Simulation summary

thorium chloride (ThCl4) in I41/a, holes
functional: HSE06 + spin-orbit coupling
Seebeck coefficient at 900 K (doping 1e+18 per cm³): 676 μV/K
Seebeck coefficient at 900 K (doping 1e+19 per cm³): 478 μV/K
Seebeck coefficient at 900 K (doping 1e+20 per cm³): 287 μV/K
Seebeck coefficient at 900 K (doping 1e+21 per cm³): 133 μV/K

cadmium zinc telluride (CdZnTe2) in P3m1, electron transport
functional: r²SCAN + spin-orbit coupling
Seebeck coefficient at 900 K (doping 1e+18 per cm³): -366 μV/K
Seebeck coefficient at 900 K (doping 1e+19 per cm³): -184 μV/K
Seebeck coefficient at 900 K (doping 1e+20 per cm³): -78 μV/K

TeO3 in C2/m, electrons
functional: r²SCAN + spin-orbit coupling
Seebeck coefficient at 900 K (doping 1e+18 per cm³): -543 μV/K
Seebeck coefficient at 900 K (doping 1e+19 per cm³): -346 μV/K
Seebeck coefficient at 900 K (doping 1e+20 per cm³): -164 μV/K

silver scandium sulfide (AgScS2) in P-3m1, electron transport
functional: r²SCAN + spin-orbit coupling
remark: The undoped crystal's own electrons and holes change the coefficient by 10 μV/K or more up to 10¹⁸ per cm³ at 900 K, and the second set's often at heavier doping and lower temperature too. Those values hang on the gap, and on giving electrons and holes the same relaxation time. r2SCAN usually makes a gap too narrow. HSE06 gives these bands a gap of 1.91 eV
Seebeck coefficient at 900 K (doping 1e+18 per cm³): -682 μV/K
Seebeck coefficient at 900 K (doping 1e+19 per cm³): -501 μV/K
Seebeck coefficient at 900 K (doping 1e+20 per cm³): -307 μV/K
Seebeck coefficient at 900 K (doping 1e+21 per cm³): -143 μV/K

ZnC2S2O6F6 in R-3, holes
functional: r²SCAN + spin-orbit coupling
Seebeck coefficient at 900 K (doping 1e+18 per cm³): 811 μV/K
Seebeck coefficient at 900 K (doping 1e+19 per cm³): 612 μV/K
Seebeck coefficient at 900 K (doping 1e+20 per cm³): 414 μV/K
Seebeck coefficient at 900 K (doping 1e+21 per cm³): 213 μV/K

Sr5Te4Se in I4/mmm, holes
functional: HSE06 + spin-orbit coupling
Seebeck coefficient at 900 K (doping 1e+18 per cm³): 592 μV/K
Seebeck coefficient at 900 K (doping 1e+19 per cm³): 395 μV/K
Seebeck coefficient at 900 K (doping 1e+20 per cm³): 208 μV/K
Seebeck coefficient at 900 K (doping 1e+21 per cm³): 76 μV/K

potassium sodium titanium oxide (KNaTiO3) in C2/c, holes
functional: r²SCAN + spin-orbit coupling
Seebeck coefficient at 900 K (doping 1e+18 per cm³): 826 μV/K
Seebeck coefficient at 900 K (doping 1e+19 per cm³): 628 μV/K
Seebeck coefficient at 900 K (doping 1e+20 per cm³): 430 μV/K
Seebeck coefficient at 900 K (doping 1e+21 per cm³): 241 μV/K

RbBe2(BO3)F2 in R32, holes
functional: HSE06 + spin-orbit coupling
Seebeck coefficient at 900 K (doping 1e+18 per cm³): 820 μV/K
Seebeck coefficient at 900 K (doping 1e+19 per cm³): 622 μV/K
Seebeck coefficient at 900 K (doping 1e+20 per cm³): 424 μV/K
Seebeck coefficient at 900 K (doping 1e+21 per cm³): 227 μV/K

GeSe2 in Ibam, holes
functional: HSE06 + spin-orbit coupling
Seebeck coefficient at 900 K (doping 1e+18 per cm³): 728 μV/K
Seebeck coefficient at 900 K (doping 1e+19 per cm³): 530 μV/K
Seebeck coefficient at 900 K (doping 1e+20 per cm³): 339 μV/K
Seebeck coefficient at 900 K (doping 1e+21 per cm³): 171 μV/K

strontium titanium fluoride (SrTiF6) in Fm-3m, electron transport
functional: HSE06 + spin-orbit coupling
remark: The electrons are so heavy that they may hop rather than move in bands, which the calculation assumes
Seebeck coefficient at 900 K (doping 1e+18 per cm³): -880 μV/K
Seebeck coefficient at 900 K (doping 1e+19 per cm³): -682 μV/K
Seebeck coefficient at 900 K (doping 1e+20 per cm³): -483 μV/K
Seebeck coefficient at 900 K (doping 1e+21 per cm³): -283 μV/K

NaBa4CuO4(CO3)2 in I-42m, holes
functional: HSE06 + spin-orbit coupling
Seebeck coefficient at 900 K (doping 1e+18 per cm³): 732 μV/K
Seebeck coefficient at 900 K (doping 1e+19 per cm³): 534 μV/K
Seebeck coefficient at 900 K (doping 1e+20 per cm³): 336 μV/K
Seebeck coefficient at 900 K (doping 1e+21 per cm³): 150 μV/K

sodium aluminum phosphide (Na3AlP2) in Ibam, holes
functional: HSE06 + spin-orbit coupling
Seebeck coefficient at 900 K (doping 1e+18 per cm³): 787 μV/K
Seebeck coefficient at 900 K (doping 1e+19 per cm³): 588 μV/K
Seebeck coefficient at 900 K (doping 1e+20 per cm³): 390 μV/K
Seebeck coefficient at 900 K (doping 1e+21 per cm³): 193 μV/K